Relaxed structures from a DFT study of C on Si's site near the interface of SiO2 on the polar faces of 4H-SiC

They can include metastable forms and reference structures, such as a clean host or a free molecule. Learned potentials proposed many of the starting structures, and made any amorphous part.

A periodic cell (C183H16O126Si239, charge -1, net moment 1 μB), relaxed in HSE06:
564
Lattice="10.6704 11.089 0 -11.524 11.089 0 -0.8096 0.6209 25.9901" pbc="T T T"
C 4.051 4.644 0.525
C 3.654 15.724 0.498
C -7.918 7.638 0.634
C 4.497 12.722 0.638
C -4.931 6.884 0.72
C 6.144 6.882 0.711
C 3.159 7.636 0.671
C 8.273 9.045 0.709
C -2.81 9.051 0.727
C -3.544 12.147 0.734
C 7.533 12.147 0.736
C -6.586 12.738 0.661
C 0.558 16.397 0.733
C 1.887 2.391 0.779
C -1.084 3.064 0.806
C -4.058 3.899 0.796
C 0.971 5.311 0.753
C -1.915 6.073 0.833
C -5.783 9.834 0.794
C 5.301 9.824 0.793
C 2.272 10.533 0.765
C -8.776 10.576 0.769
C -0.667 11.209 0.832
C 10.424 11.215 0.779
C 1.461 13.47 0.784
C -1.494 14.145 0.802
C -4.489 14.995 0.776
C -2.334 17.158 0.795
C -0.241 19.389 0.809
C 0.168 8.284 0.855
Si 2.749 5.867 1.197
Si -7.897 13.997 1.25
Si 3.209 13.968 1.216
Si 2.346 16.938 1.162
Si -6.213 8.099 1.343
Si -4.052 10.341 1.284
Si 7.024 10.34 1.275
Si 4.014 11.064 1.317
Si -4.917 13.277 1.348
Si 6.142 13.265 1.332
Si -5.789 16.234 1.294
Si 5.315 16.225 1.296
Si -3.67 18.419 1.338
Si 1.474 19.916 1.346
Si 0.604 3.587 1.403
Si -2.366 4.325 1.408
Si -3.238 7.336 1.365
Si 4.869 8.104 1.357
Si 1.874 8.81 1.396
Si -1.112 9.507 1.423
Si -7.059 11.056 1.369
Si -10.066 11.76 1.393
Si 1.044 11.769 1.407
Si 0.2 14.668 1.388
Si -2.778 15.412 1.387
Si -0.645 17.678 1.432
Si -1.543 20.599 1.38
Si -0.234 6.585 1.472
Si -1.883 12.466 1.52
Si 9.198 12.465 1.506
C 2.75 5.845 3.146
C 2.331 16.937 3.124
C -3.219 7.327 3.249
C -6.217 8.081 3.227
C 4.876 8.077 3.236
C -4.06 10.321 3.204
C 7.033 10.317 3.196
C -7.06 11.043 3.249
C 4.019 11.03 3.227
C -4.924 13.247 3.238
C 6.165 13.242 3.236
C -7.903 13.991 3.175
C 3.198 13.992 3.169
C -5.795 16.206 3.198
C 5.304 16.208 3.203
C -3.646 18.412 3.228
C 1.48 19.901 3.235
C 0.619 3.612 3.28
C -2.362 4.36 3.28
C -0.224 6.569 3.321
C 1.897 8.793 3.281
C -1.097 9.524 3.296
C -10.055 11.762 3.272
C 1.049 11.752 3.285
C 9.174 12.482 3.341
C 0.198 14.702 3.272
C -2.785 15.45 3.263
C -0.647 17.665 3.288
C -1.524 20.616 3.263
C -1.92 12.484 3.352
Si 2.341 4.129 3.832
Si 4.448 6.346 3.83
Si -4.504 8.579 3.842
Si 6.592 8.577 3.834
Si 5.73 11.52 3.847
Si -6.211 14.482 3.843
Si 4.882 14.478 3.838
Si 1.923 15.216 3.819
Si -4.084 16.689 3.849
Si 4.024 17.434 3.823
Si 1.075 18.162 3.845
Si 0.207 1.898 3.927
Si -0.656 4.843 3.908
Si -3.661 5.599 3.86
Si 1.494 7.067 3.88
Si -1.516 7.806 3.909
Si -7.489 9.313 3.867
Si 3.602 9.313 3.873
Si 0.621 10.028 3.904
Si -2.369 10.758 3.914
Si 8.722 10.755 3.899
Si -5.35 11.525 3.864
Si -8.339 12.272 3.862
Si 2.765 12.272 3.854
Si -0.207 12.988 3.927
Si -3.222 13.729 3.894
Si 7.862 13.723 3.891
Si -1.074 15.935 3.889
Si -1.942 18.896 3.883
Si 0.191 21.118 3.881
C 2.344 4.126 5.743
C 4.453 6.345 5.734
C -4.507 8.57 5.742
C 6.591 8.567 5.735
C 5.738 11.507 5.749
C -6.21 14.472 5.745
C 4.887 14.474 5.745
C 1.919 15.219 5.735
C -4.082 16.688 5.744
C 4.027 17.437 5.73
C 1.068 18.165 5.744
C 0.2 1.898 5.801
C -0.656 4.848 5.784
C -3.655 5.6 5.753
C 1.492 7.069 5.77
C -1.513 7.808 5.788
C -7.49 9.308 5.762
C 3.607 9.307 5.769
C 0.621 10.032 5.795
C -2.374 10.759 5.792
C 8.723 10.757 5.78
C -5.354 11.511 5.757
C -8.34 12.264 5.764
C 2.76 12.264 5.764
C -0.224 12.989 5.802
C -3.227 13.726 5.775
C 7.868 13.722 5.774
C -1.081 15.942 5.77
C -1.939 18.899 5.768
C 0.194 21.121 5.776
Si 0.64 3.628 6.385
Si -2.373 4.361 6.375
Si 2.764 5.843 6.39
Si -0.217 6.577 6.382
Si -3.234 7.33 6.367
Si -6.213 8.07 6.37
Si 4.885 8.07 6.37
Si 1.909 8.799 6.397
Si -1.086 9.534 6.408
Si -4.083 10.281 6.399
Si 7.012 10.281 6.389
Si -7.06 11.029 6.39
Si 4.036 11.029 6.39
Si -10.042 11.759 6.403
Si 1.059 11.761 6.407
Si -1.943 12.489 6.387
Si 9.149 12.486 6.384
Si -4.937 13.23 6.377
Si 6.155 13.227 6.372
Si -7.909 13.983 6.388
Si 3.188 13.984 6.383
Si 0.217 14.722 6.378
Si -2.795 15.454 6.37
Si -5.793 16.203 6.358
Si 5.302 16.202 6.359
Si 2.337 16.935 6.379
Si -0.641 17.67 6.364
Si -3.659 18.42 6.357
Si 1.481 19.889 6.386
Si -1.515 20.623 6.395
C -3.237 7.335 8.243
C -2.792 15.449 8.249
C -5.797 16.202 8.243
C 5.299 16.204 8.244
C -0.638 17.674 8.242
C -3.661 18.424 8.234
C 0.646 3.629 8.263
C -2.368 4.358 8.254
C 2.761 5.841 8.287
C -0.213 6.582 8.256
C -6.211 8.067 8.266
C 4.887 8.066 8.266
C -9.19 8.799 8.278
C 1.908 8.798 8.287
C -1.087 9.537 8.291
C -4.084 10.283 8.291
C 7.013 10.282 8.284
C -7.062 11.023 8.288
C 4.035 11.023 8.289
C -10.044 11.761 8.293
C 1.054 11.763 8.297
C -1.947 12.483 8.26
C 9.15 12.481 8.257
C -4.943 13.217 8.261
C 6.153 13.216 8.258
C -7.909 13.976 8.287
C 3.187 13.977 8.285
C 0.219 14.721 8.257
C 2.333 16.934 8.279
C -1.512 20.626 8.28
Si -1.057 3.106 8.848
Si -1.936 6.116 8.827
Si -1.482 14.197 8.846
Si -4.531 14.949 8.833
Si 6.563 14.947 8.833
Si -2.36 17.207 8.82
Si 1.054 5.347 8.914
Si -4.935 6.833 8.888
Si -7.908 7.568 8.914
Si 3.19 7.567 8.917
Si 0.198 8.302 8.904
Si -2.802 9.048 8.906
Si -5.789 9.786 8.922
Si 5.309 9.786 8.919
Si -8.765 10.524 8.914
Si 2.333 10.525 8.916
Si -11.762 11.268 8.905
Si -0.663 11.269 8.909
Si -3.649 12.009 8.916
Si 7.446 12.009 8.912
Si -6.64 12.742 8.94
Si 4.455 12.743 8.937
Si -9.613 13.491 8.924
Si 1.485 13.493 8.922
Si -7.488 15.698 8.918
Si 3.607 15.699 8.914
Si 0.627 16.438 8.907
Si -5.359 17.922 8.885
Si -0.228 19.392 8.897
Si -3.228 20.137 8.897
C -1.045 3.093 10.708
C -1.936 6.121 10.674
C -1.47 14.183 10.707
C -4.541 14.937 10.683
C 6.555 14.936 10.683
C -2.361 17.21 10.668
C 1.052 5.342 10.821
C -4.933 6.831 10.785
C -7.905 7.568 10.819
C 3.194 7.567 10.822
C 0.193 8.295 10.793
C -2.804 9.046 10.799
C -5.789 9.784 10.826
C 5.309 9.784 10.823
C -8.77 10.524 10.802
C 2.328 10.524 10.803
C -11.765 11.275 10.796
C -0.669 11.275 10.799
C -3.646 12.012 10.826
C 7.451 12.012 10.822
C -9.615 13.499 10.829
C 1.481 13.5 10.828
C -7.485 15.697 10.824
C 3.611 15.699 10.821
C 0.625 16.432 10.816
C -5.358 17.919 10.781
C -0.233 19.385 10.787
C -3.229 20.135 10.792
C -6.644 12.739 10.869
C 4.452 12.74 10.867
Si -2.366 4.354 11.089
Si -2.791 15.444 11.086
Si -5.327 5.093 11.385
Si -0.259 6.561 11.395
Si -3.217 7.299 11.386
Si -9.201 8.799 11.416
Si 1.897 8.799 11.415
Si -1.085 9.543 11.393
Si -4.079 10.281 11.44
Si 7.02 10.28 11.435
Si -10.053 11.764 11.405
Si 1.045 11.765 11.404
Si -4.919 13.254 11.449
Si 6.178 13.253 11.447
Si -5.752 16.182 11.385
Si 2.337 16.933 11.45
Si -0.684 17.65 11.391
Si -3.641 18.388 11.381
Si -1.511 20.632 11.39
Si -1.511 1.425 11.45
Si 0.603 3.621 11.455
Si 2.764 5.843 11.452
Si -6.198 8.06 11.463
Si 4.902 8.06 11.46
Si -7.076 10.998 11.48
Si 4.022 10.998 11.477
Si -1.937 12.515 11.452
Si -7.923 13.99 11.499
Si 3.173 13.991 11.497
Si 0.177 14.711 11.452
C -2.36 4.336 12.812
C -2.786 15.426 12.809
C -5.281 5.079 13.264
C -0.288 6.529 13.295
C -3.199 7.267 13.28
C -9.221 8.795 13.29
C 1.876 8.794 13.288
C -1.083 9.556 13.261
C -4.08 10.28 13.328
C 7.019 10.278 13.322
C -10.05 11.765 13.262
C 1.048 11.766 13.26
C -5.707 16.169 13.264
C -0.713 17.619 13.291
C -3.623 18.356 13.275
C -1.509 20.645 13.259
C -1.516 1.45 13.427
C 0.561 3.624 13.407
C 2.782 5.857 13.356
C -6.181 8.054 13.405
C 4.919 8.053 13.401
C -7.08 10.978 13.404
C 4.019 10.978 13.399
C -1.943 12.54 13.428
C -4.904 13.266 13.38
C 6.193 13.265 13.378
C 0.135 14.714 13.404
C 2.356 16.947 13.354
C -7.943 14.01 13.461
C 3.153 14.01 13.459
Si -0.906 4.79 13.84
Si -3.461 5.434 13.787
Si -1.504 7.812 13.841
Si -1.332 15.88 13.837
Si -3.886 16.524 13.784
Si -1.929 18.901 13.838
Si -2.744 2.879 13.869
Si -6.543 6.296 13.918
Si 4.553 6.296 13.916
Si 1.419 7.071 13.89
Si -10.481 10.045 13.88
Si 0.616 10.045 13.877
Si -2.37 10.773 13.927
Si 8.727 10.772 13.924
Si -3.169 13.97 13.869
Si 0.993 18.159 13.889
Si 0.222 1.871 13.99
Si 2.243 4.195 14.039
Si -4.436 8.524 13.956
Si 6.664 8.524 13.953
Si -7.546 9.212 14.035
Si 3.554 9.213 14.027
Si -5.358 11.519 13.967
Si 5.741 11.516 13.96
Si -8.366 12.235 13.96
Si 2.733 12.235 13.957
Si -0.203 12.961 13.988
Si -6.177 14.503 13.956
Si 4.92 14.502 13.956
Si 1.816 15.285 14.037
C -2.38 4.404 15.128
C -2.805 15.496 15.125
H 1.258 7.142 15.337
H 0.833 18.229 15.337
O -6.305 6.158 15.546
O 4.788 6.157 15.544
O -1.561 7.94 15.471
O -10.431 10.212 15.524
O 0.667 10.211 15.52
O -1.984 19.029 15.468
O 0.424 1.654 15.65
O -4.109 8.558 15.586
O 6.994 8.555 15.582
O 3.32 8.933 15.642
O -2.365 10.506 15.557
O 8.734 10.507 15.554
O -5.47 11.537 15.583
O 5.636 11.528 15.575
O -8.577 12.115 15.589
O 2.523 12.113 15.585
O 0 12.744 15.647
O -6.015 14.717 15.586
O 5.082 14.714 15.585
O 1.983 4.479 15.655
O -7.78 8.933 15.652
O 1.555 15.577 15.651
Si -2.614 8.996 16.121
Si -3.037 20.086 16.12
H -2.398 4.442 16.213
Si -10 11.629 16.218
Si 1.1 11.628 16.212
H -2.822 15.538 16.21
Si -6.347 16 16.514
Si 4.749 15.996 16.514
H -0.712 1.769 17.084
Si 2.39 5.129 17.092
O 2.433 6.742 17.079
Si -8.037 8.245 17.116
Si 3.072 8.236 17.1
Si -5.32 11.844 17.148
Si 5.79 11.821 17.142
H -1.136 12.854 17.07
Si 1.961 16.219 17.092
O 2.006 17.835 17.089
O 7.02 12.845 17.326
O -4.09 12.869 17.326
O -7.654 15.654 17.397
O 3.44 15.653 17.392
O -5.263 16.364 17.647
O -4.844 5.263 17.655
O -2.357 8.931 17.688
O 4.456 12.522 17.742
O -6.654 12.557 17.747
O -2.773 20.026 17.686
O -6.584 8.197 17.806
O 4.535 8.164 17.767
O 6.07 10.383 17.843
O -9.875 11.489 17.818
O 1.219 11.48 17.809
O -1.084 1.545 17.946
O -5.05 10.412 17.866
O -1.521 12.633 17.927
O -9.037 9.093 18.065
O 2.079 9.087 18.05
O 1.499 4.589 18.328
O 1.071 15.665 18.32
Si 8.171 13.224 18.394
Si -2.923 13.253 18.376
O -2.409 3.758 18.522
O -2.812 14.874 18.49
Si -5.536 9.076 18.648
Si 5.569 9.052 18.62
O -2.182 6.464 18.709
O -2.576 17.565 18.708
Si -2.726 7.976 18.934
Si -9.626 10.32 18.945
Si 1.468 10.305 18.927
Si -3.136 19.072 18.933
O -4.335 8.074 19.04
O -4.747 19.152 19.035
Si -6.989 13.312 19.146
Si 4.105 13.275 19.139
Si -5.252 5.013 19.247
O 2.543 13.663 19.236
Si -5.652 16.128 19.244
O -8.549 13.704 19.288
O 5.031 14.548 19.404
O -6.058 14.579 19.412
Si -2.437 5.058 19.488
Si -2.828 16.157 19.482
O 0.047 10.006 19.623
Si 1.449 14.771 19.638
Si 1.864 3.716 19.66
H -6.697 17.03 19.716
H 4.367 16.999 19.713
O -0.364 21.123 19.669
O 7.747 12.506 19.779
O -3.349 12.569 19.776
O 4.828 9.535 19.949
O -6.234 9.565 20.004
O -3.912 5.213 20.132
O -4.306 16.312 20.123
O 0.506 3.011 20.187
O 2.49 10.632 20.155
O -8.584 10.657 20.161
O 0.086 14.083 20.169
O -2.059 8.583 20.256
O 4.506 12.225 20.286
O -6.577 12.261 20.288
O -2.475 19.678 20.258
O -1.744 15.925 20.643
O -1.346 4.842 20.65
Si 4.04 10.734 20.669
Si -7.039 10.774 20.685
Si -1.017 9.689 20.796
Si -1.43 20.763 20.832
O 2.402 4.664 20.887
O 2.026 15.697 20.857
Si -0.546 3.587 21.291
O -1.867 10.973 21.285
O 9.235 10.95 21.341
Si 8.219 12.223 21.295
Si -2.849 12.262 21.275
Si -0.932 14.677 21.294
O -1.578 2.439 21.728
O -1.978 13.544 21.747
O 1.053 6.713 21.79
O 0.705 17.735 21.795
O -0.241 9.034 22.052
O -0.633 20.054 22.053
Si 1.616 5.246 22.19
O 4.533 10.602 22.198
O -6.565 10.702 22.234
O -4.178 12.05 22.192
O 6.884 12.015 22.201
Si 1.283 16.262 22.192
O 0.374 4.217 22.484
O -0.004 15.292 22.477
Si 0.217 7.684 22.781
Si -0.177 18.683 22.762
Si 5.565 11.527 23.069
Si -5.455 11.551 23.077
O -1.508 17.855 23.217
O -1.094 6.838 23.26
O 2.469 5.46 23.544
O 2.21 16.449 23.495
O 4.655 12.586 23.804
O -6.291 12.675 23.856
O 1.191 8.047 24.024
O 0.776 18.988 24.041
O -2.247 4.49 24.134
O -2.621 15.505 24.111
O -1.34 2.061 24.34
O -5.999 6.101 24.291
O -7.116 8.302 24.303
O -4.378 8.299 24.319
O 3.923 8.401 24.324
O -8.746 10.142 24.337
O -4.864 10.7 24.301
O 6.166 10.688 24.307
O -11.1 11.293 24.349
O 2.02 13.206 24.329
O -7.362 14.831 24.264
O -6.565 17.201 24.293
O -4.865 19.367 24.309
O -2.299 10.39 24.39
O -8.888 12.705 24.384
O -1.647 13.077 24.37
O 4.12 14.855 24.369
O -2.812 21.491 24.358
Si -1.492 5.904 24.51
Si -1.901 16.941 24.484
Si 3.642 5.198 24.631
O 2.289 10.34 24.615
O 0.169 11.132 24.612
Si 3.374 16.226 24.607
Si 3.514 13.37 24.669
Si -5.754 7.586 24.842
Si 5.263 7.609 24.837
Si -8.634 8.593 24.778
Si 2.415 8.711 24.844
Si 7.307 9.708 24.846
Si -7.434 13.324 24.768
Si -3.723 9.716 24.861
Si -9.601 11.356 24.918
Si 9.627 11.657 24.907
Si -1.347 11.605 24.99
Si -2.308 3.144 25.07
Si -2.642 14.172 25.066
O -0.082 5.7 25.327
C 1.245 10.802 25.339
O -4.012 13.217 25.348
O -0.501 16.765 25.314
O -2.968 17.815 25.348
O -2.532 6.779 25.394
O 7.024 13.242 25.351
H 0.993 3.023 25.675
H -6.62 10.462 25.691
H 4.469 10.463 25.693
H 0.673 14.011 25.672
H -5.264 15.6 25.671
H 5.824 15.588 25.692
H -1.072 19.967 25.704
H -0.652 8.86 25.752
